1. YScAgCu [P4mm], neutral Ag-on-Y antisite, 32-atom cell: optB86b-vdW DOS within ~0.4 eV of EF 0.815 states/eV per atom
2. Ti-V-Al compound TiVAl₂ [I4/mmm, no. 139]: SCAN+rVV10 DOS within ~0.4 eV of EF 0.622 states/eV per atom
3. Ba-Pt-In compound BaPt₄In [F4̄3m, no. 216], neutral missing platinum atom, 24-atom supercell: LDA DOS within ~0.4 eV of EF 0.440 states/eV per atom
4. molybdenum phosphide Mo₈P₅ [Pm, no. 6]: HSE DOS within ~0.4 eV of EF 0.411 states/eV per atom
5. CaLa2CoBi [P4/mmm], neutral Bi interstitial, 30-atom cell: rMS-RPBEl DOS within ~0.4 eV of EF 0.602 states/eV per atom
6. Co-Ni compound Co₇Ni [Fm3̄m, no. 225]: r²SCAN DOS within ~0.4 eV of EF 0.867 states/eV per atom, spin polarization near EF -70.36 %, maximum atom-resolved spin moment 1.948 μ_B
7. Cu, substitutional bismuth, 1-in-27 replacement: r2SCAN+SOC (remark: doubtful) DOS within ~0.4 eV of EF 0.313 states/eV per atom
8. TiCu2Ga [Fm-3m]: HSE DOS within ~0.4 eV of EF 0.315 states/eV per atom
9. Ba-Pt-Zn compound BaPtZn [P6₃/mmc, no. 194]: HSE DOS within ~0.4 eV of EF 0.352 states/eV per atom
10. titanium aluminum hafnium carbide Ti₂Al₂Hf₂C₅ [R3̄m, no. 166], neutral missing hafnium atom, 33-atom supercell: r²SCAN (remark: doubtful: the average over energy may be far from the value at the Fermi level itself, and can even change the other way) DOS within ~0.4 eV of EF 0.198 states/eV per atom
11. PdCu2In [P4/mmm], neutral Cu vacancy, 32-atom cell: r²SCAN DOS within ~0.4 eV of EF 0.340 states/eV per atom
12. Zr-Ni-Pd-Bi compound Zr₄NiPd₃Bi₄ [Fmm2, no. 42]: rev-vdW-DF2 DOS within ~0.4 eV of EF 0.765 states/eV per atom
13. W-Al compound WAl₅ [P6₃22, no. 182], aluminum-site antimony (site 1 of 3), 1-in-30 replacement: r²SCAN DOS within ~0.4 eV of EF 0.227 states/eV per atom
14. Y-Zn compound YZn₁₂ [C2/m, no. 12], zinc-site gold (site 3 of 3), 1-in-24 replacement: SOGGA DOS within ~0.4 eV of EF 0.239 states/eV per atom
15. aluminum antimonide AlSb [P6₃/mmc, no. 194]: r²SCAN DOS within ~0.4 eV of EF 0.333 states/eV per atom
16. Ca-Pd-Ag compound Ca₂Pd₂Ag [C2/m, no. 12], silver-site copper, 1-in-6 replacement: vdW-DF2 DOS within ~0.4 eV of EF 0.349 states/eV per atom